First-principles data

Calculations on ordered Ge0.5Si0.5 (No. 166) (temperature: 300, mass of: Si, mass: 7.0) with Boltzmann equation in the hybrid HSE06, with Si's mass set to 7 yield a relative coherence contribution to the lattice thermal conductivity at room temperature (BTE, HSE06, mass of one element modified) of 0.11 %, a relative contribution of four-phonon processes to the scattering of heat-carrying modes at room temperature, from the HSE06 Boltzmann transport equation with the atomic mass of one element modified of 4.5 %, a phonon mean free path at 50% cumulative lattice thermal conductivity at room temperature (BTE, HSE06, one element's mass changed) of 1536.7 nm, a HSE06 phonon BTE thermal conductivity in the a direction at room temperature with a modified mass for one atomic species of 122.96 W/(m·K), a BTE-calculated LTC along the b axis at room temperature using the HSE06 hybrid functional with one element assigned a different mass of 122.96 W/(m·K) and a HSE06 phonon thermal conductivity in the c direction at room temperature from the Boltzmann transport equation with the mass of one atomic species changed of 115.70 W/(m·K).
With Boltzmann equation in the hybrid HSE06, with Sc's mass set to 69.7, we obtain for ScGaO3 (C2/m) (temperature: 300, mass of: Sc, mass: 69.7) a relative coherence contribution to the lattice thermal conductivity at room temperature (BTE, HSE06, mass of one element modified) of 1.22 %, a relative contribution of four-phonon processes to the scattering of heat-carrying modes at room temperature, from the HSE06 Boltzmann transport equation with the atomic mass of one element modified of 3.7 %, a phonon mean free path at 50% cumulative lattice thermal conductivity at room temperature (BTE, HSE06, one element's mass changed) of 80.4 nm, a HSE06 phonon BTE thermal conductivity in the a direction at room temperature with a modified mass for one atomic species of 15.18 W/(m·K), a BTE-calculated LTC along the b axis at room temperature using the HSE06 hybrid functional with one element assigned a different mass of 31.74 W/(m·K) and a HSE06 phonon thermal conductivity in the c direction at room temperature from the Boltzmann transport equation with the mass of one atomic species changed of 18.11 W/(m·K).
With Boltzmann equation in the hybrid HSE06, with Al's mass set to 69.7, we obtain for AlTi2AsO8 (No. 21) (temperature: 300, mass of: Al, mass: 69.7) a relative coherence contribution to the lattice thermal conductivity at room temperature (BTE, HSE06, mass of one element modified) of 2.76 %, a relative contribution of four-phonon processes to the scattering of heat-carrying modes at room temperature, from the HSE06 Boltzmann transport equation with the atomic mass of one element modified of 4.2 %, a phonon mean free path at 50% cumulative lattice thermal conductivity at room temperature (BTE, HSE06, one element's mass changed) of 57.8 nm, a HSE06 phonon BTE thermal conductivity in the a direction at room temperature with a modified mass for one atomic species of 16.19 W/(m·K), a BTE-calculated LTC along the b axis at room temperature using the HSE06 hybrid functional with one element assigned a different mass of 16.10 W/(m·K) and a HSE06 phonon thermal conductivity in the c direction at room temperature from the Boltzmann transport equation with the mass of one atomic species changed of 16.99 W/(m·K).
Calculations on chalcopyrite CuInS2 (No. 122) (temperature: 300, mass of: Cu, mass: 114.8) with Boltzmann equation in the hybrid HSE06, with Cu's mass set to 114.8 yield a relative coherence contribution to the lattice thermal conductivity at room temperature (BTE, HSE06, mass of one element modified) of 2.15 %, a relative contribution of four-phonon processes to the scattering of heat-carrying modes at room temperature, from the HSE06 Boltzmann transport equation with the atomic mass of one element modified of 17.6 %, a phonon mean free path at 50% cumulative lattice thermal conductivity at room temperature (BTE, HSE06, one element's mass changed) of 146.7 nm, a HSE06 phonon BTE thermal conductivity in the a direction at room temperature with a modified mass for one atomic species of 4.63 W/(m·K), a BTE-calculated LTC along the b axis at room temperature using the HSE06 hybrid functional with one element assigned a different mass of 4.63 W/(m·K) and a HSE06 phonon thermal conductivity in the c direction at room temperature from the Boltzmann transport equation with the mass of one atomic species changed of 5.13 W/(m·K).
Calculations on BeGaB (F-43m) (temperature: 300, mass of: Be, mass: 1.0) with Boltzmann equation in the hybrid HSE06, with Be's mass set to 1 yield a relative coherence contribution to the lattice thermal conductivity at room temperature (BTE, HSE06, mass of one element modified) of 1.00 %, a relative contribution of four-phonon processes to the scattering of heat-carrying modes at room temperature, from the HSE06 Boltzmann transport equation with the atomic mass of one element modified of 11.0 %, a phonon mean free path at 50% cumulative lattice thermal conductivity at room temperature (BTE, HSE06, one element's mass changed) of 130.0 nm, a HSE06 phonon BTE thermal conductivity in the a direction at room temperature with a modified mass for one atomic species of 56.43 W/(m·K), a BTE-calculated LTC along the b axis at room temperature using the HSE06 hybrid functional with one element assigned a different mass of 56.43 W/(m·K) and a HSE06 phonon thermal conductivity in the c direction at room temperature from the Boltzmann transport equation with the mass of one atomic species changed of 56.43 W/(m·K).
With Boltzmann equation in the hybrid HSE06, with Co's mass set to 69.7, we obtain for ZnCoAlO4 (No. 74) (temperature: 300, mass of: Co, mass: 69.7) a relative coherence contribution to the lattice thermal conductivity at room temperature (BTE, HSE06, mass of one element modified) of 0.69 %, a relative contribution of four-phonon processes to the scattering of heat-carrying modes at room temperature, from the HSE06 Boltzmann transport equation with the atomic mass of one element modified of 2.8 %, a phonon mean free path at 50% cumulative lattice thermal conductivity at room temperature (BTE, HSE06, one element's mass changed) of 176.8 nm, a HSE06 phonon BTE thermal conductivity in the a direction at room temperature with a modified mass for one atomic species of 42.42 W/(m·K), a BTE-calculated LTC along the b axis at room temperature using the HSE06 hybrid functional with one element assigned a different mass of 48.98 W/(m·K) and a HSE06 phonon thermal conductivity in the c direction at room temperature from the Boltzmann transport equation with the mass of one atomic species changed of 42.93 W/(m·K).
With Boltzmann equation in the hybrid HSE06, with N's mass set to 4, we obtain for B1 YN (temperature: 300, mass of: N, mass: 4.0) a relative coherence contribution to the lattice thermal conductivity at room temperature (BTE, HSE06, mass of one element modified) of 0.35 %, a relative contribution of four-phonon processes to the scattering of heat-carrying modes at room temperature, from the HSE06 Boltzmann transport equation with the atomic mass of one element modified of 15.4 %, a phonon mean free path at 50% cumulative lattice thermal conductivity at room temperature (BTE, HSE06, one element's mass changed) of 47.9 nm, a HSE06 phonon BTE thermal conductivity in the a direction at room temperature with a modified mass for one atomic species of 41.58 W/(m·K), a BTE-calculated LTC along the b axis at room temperature using the HSE06 hybrid functional with one element assigned a different mass of 41.58 W/(m·K) and a HSE06 phonon thermal conductivity in the c direction at room temperature from the Boltzmann transport equation with the mass of one atomic species changed of 41.58 W/(m·K).
Calculations on RbZnIn2P3 (No. 131) (temperature: 300, mass of: Rb, mass: 39.1) with Boltzmann equation in the hybrid HSE06, with Rb's mass set to 39.1 yield a relative coherence contribution to the lattice thermal conductivity at room temperature (BTE, HSE06, mass of one element modified) of 22.76 %, a relative contribution of four-phonon processes to the scattering of heat-carrying modes at room temperature, from the HSE06 Boltzmann transport equation with the atomic mass of one element modified of 26.2 %, a phonon mean free path at 50% cumulative lattice thermal conductivity at room temperature (BTE, HSE06, one element's mass changed) of 2.6 nm, a HSE06 phonon BTE thermal conductivity in the a direction at room temperature with a modified mass for one atomic species of 0.93 W/(m·K), a BTE-calculated LTC along the b axis at room temperature using the HSE06 hybrid functional with one element assigned a different mass of 0.93 W/(m·K) and a HSE06 phonon thermal conductivity in the c direction at room temperature from the Boltzmann transport equation with the mass of one atomic species changed of 1.09 W/(m·K).
With Boltzmann equation in the hybrid HSE06, with Na's mass set to 204, we obtain for NaAuS (C2/m) (temperature: 300, mass of: Na, mass: 204.0) (remark: relaxed again to an a axis 9% longer than its try's) a relative coherence contribution to the lattice thermal conductivity at room temperature (BTE, HSE06, mass of one element modified) of 16.00 %, a relative contribution of four-phonon processes to the scattering of heat-carrying modes at room temperature, from the HSE06 Boltzmann transport equation with the atomic mass of one element modified of 21.0 %, a phonon mean free path at 50% cumulative lattice thermal conductivity at room temperature (BTE, HSE06, one element's mass changed) of 12.7 nm, a HSE06 phonon BTE thermal conductivity in the a direction at room temperature with a modified mass for one atomic species of 0.50 W/(m·K), a BTE-calculated LTC along the b axis at room temperature using the HSE06 hybrid functional with one element assigned a different mass of 0.55 W/(m·K) and a HSE06 phonon thermal conductivity in the c direction at room temperature from the Boltzmann transport equation with the mass of one atomic species changed of 0.85 W/(m·K).
With Boltzmann equation in the hybrid HSE06, with Sn's mass set to 72.6, we obtain for rutile SnO2 (temperature: 300, mass of: Sn, mass: 72.6) a relative coherence contribution to the lattice thermal conductivity at room temperature (BTE, HSE06, mass of one element modified) of 0.41 %, a relative contribution of four-phonon processes to the scattering of heat-carrying modes at room temperature, from the HSE06 Boltzmann transport equation with the atomic mass of one element modified of 3.6 %, a phonon mean free path at 50% cumulative lattice thermal conductivity at room temperature (BTE, HSE06, one element's mass changed) of 75.4 nm, a HSE06 phonon BTE thermal conductivity in the a direction at room temperature with a modified mass for one atomic species of 42.36 W/(m·K), a BTE-calculated LTC along the b axis at room temperature using the HSE06 hybrid functional with one element assigned a different mass of 42.36 W/(m·K) and a HSE06 phonon thermal conductivity in the c direction at room temperature from the Boltzmann transport equation with the mass of one atomic species changed of 66.44 W/(m·K).
Calculations on BeCo2O4 (No. 227) (temperature: 300, mass of: Be, mass: 24.3) with Boltzmann equation in the hybrid HSE06, with Be's mass set to 24.3 yield a relative coherence contribution to the lattice thermal conductivity at room temperature (BTE, HSE06, mass of one element modified) of 0.84 %, a relative contribution of four-phonon processes to the scattering of heat-carrying modes at room temperature, from the HSE06 Boltzmann transport equation with the atomic mass of one element modified of 2.1 %, a phonon mean free path at 50% cumulative lattice thermal conductivity at room temperature (BTE, HSE06, one element's mass changed) of 155.4 nm, a HSE06 phonon BTE thermal conductivity in the a direction at room temperature with a modified mass for one atomic species of 64.23 W/(m·K), a BTE-calculated LTC along the b axis at room temperature using the HSE06 hybrid functional with one element assigned a different mass of 64.23 W/(m·K) and a HSE06 phonon thermal conductivity in the c direction at room temperature from the Boltzmann transport equation with the mass of one atomic species changed of 64.23 W/(m·K).
Calculations on TaBO4 (I41/amd) (temperature: 300, mass of: Ta, mass: 92.9) with Boltzmann equation in the hybrid HSE06, with Ta's mass set to 92.9 yield a relative coherence contribution to the lattice thermal conductivity at room temperature (BTE, HSE06, mass of one element modified) of 0.98 %, a relative contribution of four-phonon processes to the scattering of heat-carrying modes at room temperature, from the HSE06 Boltzmann transport equation with the atomic mass of one element modified of 1.9 %, a phonon mean free path at 50% cumulative lattice thermal conductivity at room temperature (BTE, HSE06, one element's mass changed) of 141.5 nm, a HSE06 phonon BTE thermal conductivity in the a direction at room temperature with a modified mass for one atomic species of 45.24 W/(m·K), a BTE-calculated LTC along the b axis at room temperature using the HSE06 hybrid functional with one element assigned a different mass of 45.24 W/(m·K) and a HSE06 phonon thermal conductivity in the c direction at room temperature from the Boltzmann transport equation with the mass of one atomic species changed of 59.42 W/(m·K).
With Boltzmann equation in the hybrid HSE06, with P's mass set to 74.9, we obtain for zinc-blende GaP (F-43m) (temperature: 300, mass of: P, mass: 74.9) a relative coherence contribution to the lattice thermal conductivity at room temperature (BTE, HSE06, mass of one element modified) of 0.37 %, a relative contribution of four-phonon processes to the scattering of heat-carrying modes at room temperature, from the HSE06 Boltzmann transport equation with the atomic mass of one element modified of 9.1 %, a phonon mean free path at 50% cumulative lattice thermal conductivity at room temperature (BTE, HSE06, one element's mass changed) of 148.6 nm, a HSE06 phonon BTE thermal conductivity in the a direction at room temperature with a modified mass for one atomic species of 58.04 W/(m·K), a BTE-calculated LTC along the b axis at room temperature using the HSE06 hybrid functional with one element assigned a different mass of 58.04 W/(m·K) and a HSE06 phonon thermal conductivity in the c direction at room temperature from the Boltzmann transport equation with the mass of one atomic species changed of 58.04 W/(m·K).
Calculations on antifluorite Li2Te (temperature: 300, grain: 20, mass of: Te, mass: 32.1) with Boltzmann equation in the hybrid HSE06, with Te's mass set to 32.1 yield a relative coherence contribution to the lattice thermal conductivity at room temperature (BTE, HSE06, mass of one element modified) of 1.80 %, a relative contribution of four-phonon processes to the scattering of heat-carrying modes at room temperature, from the HSE06 Boltzmann transport equation with the atomic mass of one element modified of 9.4 %, a phonon mean free path at 50% cumulative lattice thermal conductivity at room temperature (BTE, HSE06, one element's mass changed) of 27.5 nm, a HSE06 phonon BTE thermal conductivity in the a direction at room temperature with a modified mass for one atomic species of 8.71 W/(m·K), a BTE-calculated LTC along the b axis at room temperature using the HSE06 hybrid functional with one element assigned a different mass of 8.71 W/(m·K) and a HSE06 phonon thermal conductivity in the c direction at room temperature from the Boltzmann transport equation with the mass of one atomic species changed of 8.71 W/(m·K).
With Boltzmann equation in the hybrid HSE06, with In's mass set to 27, we obtain for ordered In0.2Al0.8N (No. 4) (temperature: 300, grain: 20, mass of: In, mass: 27.0) a relative coherence contribution to the lattice thermal conductivity at room temperature (BTE, HSE06, mass of one element modified) of 0.00 %, a relative contribution of four-phonon processes to the scattering of heat-carrying modes at room temperature, from the HSE06 Boltzmann transport equation with the atomic mass of one element modified of 2.0 %, a phonon mean free path at 50% cumulative lattice thermal conductivity at room temperature (BTE, HSE06, one element's mass changed) of 357.9 nm, a HSE06 phonon BTE thermal conductivity in the a direction at room temperature with a modified mass for one atomic species of 138.01 W/(m·K), a BTE-calculated LTC along the b axis at room temperature using the HSE06 hybrid functional with one element assigned a different mass of 151.43 W/(m·K) and a HSE06 phonon thermal conductivity in the c direction at room temperature from the Boltzmann transport equation with the mass of one atomic species changed of 139.97 W/(m·K).
Calculations on Be2AlVO6 (No. 2) (temperature: 300, grain: 20, mass of: Be, mass: 24.3) with Boltzmann equation in the hybrid HSE06, with Be's mass set to 24.3 yield a relative coherence contribution to the lattice thermal conductivity at room temperature (BTE, HSE06, mass of one element modified) of 5.94 %, a relative contribution of four-phonon processes to the scattering of heat-carrying modes at room temperature, from the HSE06 Boltzmann transport equation with the atomic mass of one element modified of 3.3 %, a phonon mean free path at 50% cumulative lattice thermal conductivity at room temperature (BTE, HSE06, one element's mass changed) of 57.7 nm, a HSE06 phonon BTE thermal conductivity in the a direction at room temperature with a modified mass for one atomic species of 12.43 W/(m·K), a BTE-calculated LTC along the b axis at room temperature using the HSE06 hybrid functional with one element assigned a different mass of 14.36 W/(m·K) and a HSE06 phonon thermal conductivity in the c direction at room temperature from the Boltzmann transport equation with the mass of one atomic species changed of 9.35 W/(m·K).